DFT results

GGA-PBE predicts that ZrTa2C3 (C2/m, No. 12) has a density of states within about 0.4 eV of the Fermi energy of 0.289 states/eV per atom.

r²SCAN predicts that C substituting for B in orthorhombic OsB2 (Pmmn) (6.25% C) has a density of states within about 0.4 eV of the Fermi energy of 0.232 states/eV per atom.

rSCAN predicts that In_Sn in zincblende Sn0.5Ge0.5 (25% In) has a density of states within about 0.4 eV of the Fermi energy of 0.303 states/eV per atom.

r²SCAN predicts that body-centered cubic Au has a density of states within about 0.4 eV of the Fermi energy of 0.266 states/eV per atom.

GFN1-xTB (tight binding) predicts that As substituting for Ge in Si3C2Ge (P3m1) (1 in 4) has a density of states within about 0.4 eV of the Fermi energy of 0.224 states/eV per atom.

r²SCAN gives IrMoO5 (Pm) a density of states within about 0.4 eV of the Fermi energy of 0.273 states/eV per atom.

LDA predicts that Zr_Y in YB6 (Pm-3m, No. 221) (1 in 4) has a density of states within about 0.4 eV of the Fermi energy of 0.133 states/eV per atom.

GGA-PBEsol gives Co substituting for Ru (next to 3 Pt and 9 Ru) in Ru2RhPt (P3m1) (25% Co) a density of states within about 0.4 eV of the Fermi energy of 1.246 states/eV per atom, an electron spin polarization in an energy window around EF of -5.38 %, a M_tot per cell of 2.041 μB and a max. atomic spin moment ms of 1.592 μB.

PBEsol+D3(BJ) gives Si2CGe (P3m1, No. 156) a density of states within about 0.4 eV of the Fermi energy of 0.196 states/eV per atom.

GGA-PBE predicts that TaNbC (P3m1, No. 156) has a density of states within about 0.4 eV of the Fermi energy of 0.363 states/eV per atom.

GGA-PBE gives Nb4CoP (P4/mcc) a density of states within about 0.4 eV of the Fermi energy of 0.913 states/eV per atom.

LDA gives V_Si× (next to 2 Nb, 5 Si and 3 W) in NbW2MoSi8 (P2/m, No. 10) (24-atom cell) a density of states within about 0.4 eV of the Fermi energy of 0.396 states/eV per atom.

LDA predicts that Y2InCu (P4/mmm) has a density of states within about 0.4 eV of the Fermi energy of 0.871 states/eV per atom and a ΔE_mix vs. Pm-3m YCu and Pm-3m YIn of 73.13 meV per atom.

rSCAN gives Sb substituting for V (next to 6 N) in RuVCN (P3m1) (1 in 8) (remark: doubtful: the average over energy may be far from the value at the Fermi level itself, and can even change the other way) a density of states within about 0.4 eV of the Fermi energy of 0.591 states/eV per atom.

r²SCAN gives the (010) surface of orthorhombic PtSi (Pnma) (3.6 Å film) (remark: doubtful) a density of states within about 0.4 eV of the Fermi energy of 0.506 states/eV per atom.

GGA-PBE gives Ti6CN5 (C2/m) a density of states within about 0.4 eV of the Fermi energy of 0.375 states/eV per atom.

GGA-PBEsol gives Cd_Ga (site 3 of 4) in Li2Ga2AlGe (P1, No. 1) (1 in 8) a density of states within about 0.4 eV of the Fermi energy of 0.295 states/eV per atom.

GGA-PBEsol gives a neutral Li interstitial in InB2P2As (I-4m2) (30-atom cell) a density of states within about 0.4 eV of the Fermi energy of 0.148 states/eV per atom.

LAK predicts that La3Co4Sn13 (Pm-3n, No. 223) (remark: doubtful) has a density of states within about 0.4 eV of the Fermi energy of 0.337 states/eV per atom.

LDA predicts that Nb_i× in ordered NbWS3.5Se0.5 (P3m1, No. 156) (36-atom cell) (remark: doubtful: the average over energy may be far from the value at the Fermi level itself, and can even change the other way) has a density of states within about 0.4 eV of the Fermi energy of 0.531 states/eV per atom.

GGA-PBE predicts that Ag_Cu in CuZnS2 (P3m1, No. 156) (under +2% of biaxial strain in the (0001) plane, 1 in 9) has a density of states within about 0.4 eV of the Fermi energy of 0.498 states/eV per atom.

GGA-PBE gives V_Si× in NbSiC2 (P6_3mc, No. 186) (32-atom cell) a density of states within about 0.4 eV of the Fermi energy of 0.376 states/eV per atom.

GGA-PBE gives Ni3Al5 (C2/m) a density of states within about 0.4 eV of the Fermi energy of 0.405 states/eV per atom.

optB88-vdW predicts that Hf2SnTe6 (P-3m1, No. 164) has a density of states within about 0.4 eV of the Fermi energy of 0.323 states/eV per atom.